DFT results

crystal	space group	system	functional	result
In2Al4N5Sb	P3m1, no. 156	-	PBEsol	density of states within about 0.4 eV of the Fermi energy 0.135 states/eV per atom
K2AcBiS4	P2/m, no. 10	-	HSE06	calculated direct gap Eg,dir 2.879 eV
FeCoPd4Pt10	C2/m, no. 12	-	PBEsol	magnetic moment per atom 0.48 μ_B/atom
ZrCoGe	Pnma, no. 62	-	PBEsol	V/N 15.0 Å3/atom
Pt3AuAs8	R-3, no. 148	-	PET-MAD-S 1.6 (machine-learned potential)	incompressibility 118 GPa
MoCo2Al	Fm-3m, no. 225	spins up-up-down-down	WC	magnetic moment per atom 0.00 μ_B/atom
Cu2NiAl3	P4/mmm, no. 123	-	PET-OMat-S (machine-learned potential)	lowest optical phonon frequency at Γ (imaginary shown as negative) 117.7 cm^-1
okayamalite (Ca2B2SiO7)	-	+2% uniaxial strain along [100], other dimensions held	r²SCAN	conduction-band effective mass 0.56 m₀